{"formula": "beta-Ga2O3", "sg": "C2/m", "case": "Mg on Ga's site next to S on O's site, charge +3, on the O site with 3 Ga at 1.84 to 1.94 Å and the Ga site with 6 O at 1.94 to 2.07 Å, atom: Mg with 5 O at 1.93 to 2.20 Å and 1 S at 2.50 Å, part of the defect", "xc": "DFT (r2SCAN)", "net Bader charge on Mg in the ground state [e]": 1.67}
{"formula": "single Pb atom on S-deficient freestanding monolayer 1T-SnS2, one S atom removed from the top surface", "xc": "rev-vdW-DF2 on r2SCAN+rVV10 geometries", "remark": "the same calculation in r2SCAN+rVV10 missed its lab check", "E_bind at the most favourable binding site, free-atom reference, positive when bound [eV]": 3.39, "ETS (through-sheet penetration, free atom = 0) [eV]": -1.82, "lowest-energy-site energy with respect to an adatom on the pristine monolayer [eV]": -0.74, "energy change from an adatom on the pristine sheet to the transition state for crossing the sheet [eV]": 0.83}
{"formula": "a free-standing (100) film of 7 cation layers cut from rock salt (Fm-3m) MgO", "case": "3×3 cell, bare, doped with 1 Sr for Mg per 79 Å² cell, dopants in the outermost cation layer", "xc": "PBEsol on r2SCAN+rVV10 geometries", "remark": "not checked against measurements", "solution energy (taking up rock-salt SrO and giving off rock-salt MgO) [eV per Sr]": 0.187, "change in E_vac(dopant side) − E_vac(far side) due to doping [eV]": -0.99}
{"formula": "an As vacancy near the interface of Al2O3 on In0.5Ga0.5As(110)", "case": "0.6 Å into the In0.5Ga0.5As from interface 1, the upper (110) face of In0.5Ga0.5As against Al2O3, at a site bonded to 1 Al + 2 Ga + 1 In", "xc": "HISS", "remark": "one site in one model; shallow levels aren't counted; includes a wider rearrangement of the stack", "stable charge state q at EF = EV (In0.5Ga0.5As) [e]": 1, "thermodynamically stable charge state at EF = E_CBM in In0.5Ga0.5As [e]": -1}
{"formula": "amorphous In-Zn oxide (In:Zn = 2:1)", "case": "In atom (bonded to 6 O; 3.72 Å from the defect) at interstitial H (charge -1; as H on metal; nearest metals Zn at 1.6 Å, Zn at 2.4 Å, In at 2.7 Å, In at 3.3 Å and In at 3.4 Å)", "xc": "DFT (r2SCAN)", "remark": "not checked against measurements; a learned potential made the glass; usually not the lowest form at this charge; without the cell's charged background, about 0.2 eV higher per unit of positive charge; with the core hole its sign may differ", "In 1s binding energy shift in the initial-state approximation, relative to the In mean in the pristine film [eV]": -0.39, "initial-state In 1s core-level shift (CLS) from the same atom's binding energy in the pristine structure [eV]": -0.11}
{"formula": "pristine (10-10) facet of β-phase Si3N4", "case": "O atom (bonded to 2 O) of intact adsorbed O3, adsorbed at a surface density of 0.76 × 10¹⁴ per cm²", "xc": "r2SCAN ΔSCF on r2SCAN+rVV10 geometries", "remark": "not checked against measurements; a bond of the surface opens", "initial-state part of the O 1s shift (relative to O bonded to 2 O in gaseous O3) [eV]": -3.96}
{"formula": "a-In–Ga–Zn–O with cation ratio In:Ga:Zn = 2:1:2", "case": "Zn atom (bonded to 3 O and 2 H; to 4 O without the defect; 1.66 Å from the defect) at an O vacancy holding two H (charge 0; as two H on metals; the missing O was bonded to 2 In and 1 Zn; nearest metals Zn at 2.0 Å, In at 2.1 Å, Zn at 2.9 Å, In at 3.1 Å and Zn at 3.4 Å)", "xc": "LAK on r2SCAN geometries", "remark": "such values missed their lab check; a learned potential made the glass; includes a lasting rearrangement of the glass", "⁶⁷Zn quadrupolar coupling constant C_Q [MHz]": 15.4}
{"formula": "conversion of [NbO(C3H2O4)(OH)(H2O)2] to [NbO(C3H2O4)(C3H3O4)(H2O)2] in water with uptake of C3H4O4 and release of H2O", "case": "ligand, in any protonation state: malonate", "xc": "ωB97M-V/SMD//B3LYP-D4 with no outer waters", "remark": "not checked against measurements, and ωB97M-V/SMD's mean absolute error on binding constants is 9.3 log units", "log Keq at 25 °C": 1.0, "ΔG°_rxn(25 °C) [kJ/mol]": -5.8}
{"formula": "amorphous indium-gallium oxide (1:5 In:Ga)", "case": "Ga atom (bonded to 6 O at 1.95 to 2.08 Å), pristine, quenched model 7", "xc": "r2SCAN with semicore states", "remark": "such values missed their lab check; a learned potential made the glass", "⁷¹Ga quadrupole coupling constant (C_Q) [MHz]": 15.7}
{"formula": "HCOO on Ir(111) in the presence of preadsorbed EtCp (1.2 ligands/nm²)", "case": "periodic surface cell of 1.61 square nanometres", "xc": "r2SCAN+rVV10//rev-vdW-DF2", "remark": "the same calculation in rev-vdW-DF2 missed its lab check on clean surfaces", "formation energy (gas-phase references: H2O, CH4, H2) [eV]": 1.06}
{"formula": "clean W(110)", "case": "band of the symmetric W-O stretch of O bonded to C and two W (one mode per cell) at the reacting site after the step Ru(dmbd)(CO)3 → Ru(dmbd)(CO)2* + CO* (dmbd = 2,3-dimethylbutadiene), slab model with a cell area of 1.1 nm²", "xc": "rev-vdW-DF2", "remark": "not checked against measurements; the product may have lower forms", "infrared band strength per cell for out-of-plane polarisation [km/mol]": 1.5}
{"formula": "otherwise clean (110) surface of GaAs subjected to +3.0% strain in the surface plane", "case": "reaction CH3* + H* → CH4(g) (recombinative desorption) at two bonded surface atoms (Ga-CH3 and As-H), 1.44 nm² simulation cell", "xc": "transition-state theory on HSE06-D3(BJ)//r2SCAN+rVV10", "remark": "r2SCAN+rVV10 missed its lab check on barriers; a higher saddle may lie on the way", "lg(k/s⁻¹) at 400 °C": 0.9, "lg(k/s⁻¹) at 550 °C": 3.1, "lg(k/s⁻¹) at 700 °C": 4.6}